DFT results

When gaseous B(CF3) (name: (trifluoromethyl)boron) is calculated with ωB97X-D3(BJ), the zero-point energy is 0.398 eV, the lowest harmonic wavenumber is 231 cm-1 and the highest harmonic wavenumber is 1309 cm-1.

When gaseous SiH2(NEt2)⁻ (singlet, anion of: (diethylamido)dihydridosilicon) is calculated with ωB97X-D3(BJ), the zero-point energy is 4.174 eV.